DFT results

Within DFT-r2SCAN, a (013)-oriented Ca2MnPt2 surface [Immm, no. 71] is found to have a work function of 3.28 eV. Within r²SCAN+U, Sr2CdWO6 [P21/c] (element: O, face: (0 1 0)) is found to have an energy to create one oxygen vacancy on a crystal facet of 3.31 eV. Within DFT-r2SCAN, GdPd5 [Cmmm, no. 65] is found to have a theoretical density of 11.49 g/cm³, an energy relative to the most stable decomposition products of 8 meV/atom, an E_coh per atom of 4.65 eV per atom and a total DOS at the Fermi energy of 0.60 per eV per atom. AlZr3N2 [P63/mmc, no. 194] was studied in r²SCAN+rVV10 (remark: the magnetic order is undecided), where its max. atomic moment equals 0.08 μ_B, its saturation magnetization equals 0.06 T, its abs(P(E_F)) equals 53 % and its lowest energy among non-FM spin configurations, referenced to FM equals 3 meV per magnetic atom. ZnCrP2O7 [P-1, no. 2] was studied in DFT-HSE06, where its V/N equals 11.2 Å^3/atom. Within DFT-r2SCAN, the (100) surface of NaRuAs [P4/nmm] (remark: on (100), next to Ru) is found to have a dissociative adsorption barrier of gas-phase CH4 (r2SCAN) of 0.493 eV, a dissociation barrier of adsorbed CH4 (r2SCAN) of 0.58 eV, a r²SCAN transition state energy for dissociative chemisorption of CH4 of 0.49 eV and a r2SCAN dissociative adsorption energy of CH4 (adjacent fragments) of 0.06 eV. Within r²SCAN+rVV10, a (20-25)-oriented Mg2Ni3P surface [R-3m, no. 166] (no spin) is found to have a specific surface energy of 1.82 J/m2. a (150)-oriented La9In4 surface [I4/m, no. 87] was studied in DFT-r2SCAN, where its specific surface energy equals 0.86 J/m2. A neutral gallium-site vacancy in Sr3Ga2P4 [C2/c, no. 15] was studied in DFT-r2SCAN, where its change in total cell magnetization due to one vacancy equals 1 μ_B. Within DFT-r2SCAN, a (20-21)-oriented Ta4SiC2 surface [P63/mmc, no. 194] is found to have a work function of 3.97 eV. a (101)-oriented AgAu5 surface [Cm, no. 8] was studied in DFT-r2SCAN, where its specific surface energy equals 0.90 J/m2. Y7Cu16FeO32 [C2, no. 5] was studied in r²SCAN+U, where its theoretical density equals 6.11 g/cm³ and its energy relative to the most stable decomposition products equals 20 meV/atom.